With r²SCAN+SOC, we obtain for chalcopyrite GaLiTe2 [I-42d] a S_undoped(900 K) of 178 uV/K.
With r²SCAN+rVV10, we obtain for trigonal GeHgTe [P3m1] a Hg c-axis RMS displacement at 298 K of 0.133 Å, an rms thermal displacement of Hg atoms normal to the c axis at 298 K of 0.149 Å, a Ge c-axis RMS displacement at 298 K of 0.142 Å, an rms thermal displacement of Ge atoms normal to the c axis at 298 K of 0.130 Å, a Te c-axis RMS displacement at 298 K of 0.135 Å and an rms thermal displacement of Te atoms normal to the c axis at 298 K of 0.114 Å.
With r²SCAN+rVV10 and r²SCAN, we obtain for monoclinic Ca3P2 [C2/m] a Fröhlich coupling constant α for holes of 2.79, a stabilisation energy of the hole polaron of 94 meV and an average ħω_LO of 30 meV.
Calculations on α-Na2S2 (at T = 300 K) with r2SCAN yield a median MFP of heat-carrying phonons of 8.2 nm, a median velocity of the phonons responsible for heat conduction of 2.8 km/s and a median τ of heat-carrying phonons of 2.9 ps.